First-principles data

Crystal  Symmetry  System  Theory  Remark  WF [eV]
PdAu₄Al  Amm2, orthorhombic  (010) slab, film 6.0 angstroms in thickness  N12  doubtful  4.47
Ru5Ir6Co  Immm  (001) surface, 17.0 Å film  optPBE-vdW  doubtful  5.45
AuZn₅  P2₁/m, monoclinic  (010) slab, film 12.0 angstroms in thickness  DFT-PBEsol  -  4.10
MnFe6Al5  -  (010) film, about 12 Å thick ({110} on the underlying cubic axes), with Ga for the outermost Al  DFT-PBEsol  -  4.76
Sc₅Rh₄Sn  P4/mmm, tetragonal  (110) slab, film 8.9 angstroms in thickness  DFT-r2SCAN  -  3.89
ordered Ba₀.₅Sr₀.₅PtGa  P3̄m1, trigonal  (112̄0) slab, film 4.4 angstroms in thickness  DFT-HSE06  -  2.73
CrPd₂Au₆  C2/m, monoclinic  (001) slab, film 12.1 angstroms in thickness  TM  not the ground state  5.06
La₃In₂  -  film, in (010) orientation,, around 7 angstroms thick, outermost indium swapped out for aluminum  DFT-PBEsol  -  3.91
Pt₃Pd  P6₃/mmc, hexagonal  (0001) slab, film 4.6 angstroms in thickness  DFT-HSE06  -  5.51
GdTe₃  -  Se on the Te site (Se_Te) (6-fold site) in a sheet, 1 out of 24  DFT-HSE06  doubtful  4.90
LaAl₂Ge₂  -  film, in (112̄0) orientation,, around 8 angstroms thick, outermost lanthanum swapped out for yttrium  DFT-r2SCAN  -  3.92
Sc₅Ir₄In  P4/mmm, tetragonal  (110) slab, film 8.8 angstroms in thickness  vdW-DF2  -  4.22
VCo₅  Cmmm, orthorhombic  (100) slab, film 8.7 angstroms in thickness  vdW-DF-cx  doubtful  4.49
Ca2BiAs  P4/mmm  (110) surface, 5.0 Å film  HLE17  -  4.21
Sr₂IrZn  R3m, rhombohedral  (112̄0) slab, film 19.5 angstroms in thickness  r2SCAN+SOC  -  2.84
LaTaSi₃  P6₃/mmc, hexagonal  (112̄0) slab, film 9.3 angstroms in thickness  r2SCAN+SOC  -  4.33
TaCo  Cmcm, orthorhombic  (010) slab, film 12.4 angstroms in thickness  DFT-r2SCAN  -  3.89
CaAgGe₂  Pnma, orthorhombic  (001) slab, film 11.1 angstroms in thickness  DFT-HSE06  -  3.96
VWSi4  P4/mmm  (101) surface, 8.8 Å film  vdW-DF3-opt1  -  5.11
Co3Ni2Si5  P4/mmm  (110) surface, 5.9 Å film  HISS  -  5.17
CoNi₂Cu₂Al₅  P4mm, tetragonal  (110) slab, film 4.1 angstroms in thickness  DFT-HSE06  doubtful  4.71
MoCr  Fd3̄m, cubic  (110) slab, film 8.5 angstroms in thickness  WC  -  4.50
Ni5SiSe2  I4/mmm  sheet, 1 layer  DFT (LDA)  -  4.83
Y₃PTe₂  -  film, in (101̄0) orientation,, thickness: approx. 11 Å, indexing: ordered cell  MVS  -  3.44
ZnIr₂Sn₂  P3̄m1, trigonal  (0001) slab, film 11.0 angstroms in thickness  r2SCAN+rVV10  -  4.43
Sr₄In₂Ga  R3̄m, rhombohedral  (101̄1) slab, film 4.8 angstroms in thickness  DFT-HSE06  -  2.41
FePt₂  -  film, in (101̄0) orientation,, with a thickness of about 13 Å  DFT-r2SCAN  -  5.09
Mg₇Zn₂Al₂  C2/m, monoclinic  (010) slab, film 8.2 angstroms in thickness  DFT-PBEsol  -  3.53
CaCu₂Al  P6₃/mmc, hexagonal  (101̄0) slab, film 7.3 angstroms in thickness  DFT (LDA)  -  2.83
SnMoS₃Se  C2/m, monoclinic  2D sheet, 2L  DFT-r2SCAN  -  5.93
V3Ru4Zn  R-3m  (11-20) surface, 4.2 Å film  DFT-HSE06  -  4.73
Ba₄SrAu  P2₁/m, monoclinic  (010) slab, film 16.7 angstroms in thickness  DFT-PBEsol  -  2.38